DFT results

[r2SCAN] In-Ga-Zn oxide (amorphous, 2:1:3 metal atomic ratio), In atom (neighbours O at 2.07, 2.11, 2.12, 2.22 and 2.52 Å; nearest metal Zn at 3.02 Å; 3.57 Å from the defect) at an O vacancy (charge +2; the missing O was bonded to 3 In and 1 Zn; nearest metals In at 2.1 Å, In at 2.4 Å, In at 2.7 Å, Zn at 2.8 Å and Zn at 3.4 Å) (remark: such values missed their lab check, which had only other elements; a learned potential made the glass; includes a lasting rearrangement of the glass): quadrupole coupling constant C_Q of ¹¹⁵In = -227 MHz, EFG asymmetry parameter η = 0.63
[HSE06 on r2SCAN geometries] amorphous In-Ga oxide (In:Ga = 3:1), In atom (bonded to 6 O at 2.07 to 2.49 Å), defect-free, quenched sample 8 (remark: such values missed their lab check, which had only other elements; a learned potential made the glass; the sign means little, as η is near 1): quadrupole coupling constant C_Q of ¹¹⁵In = -239 MHz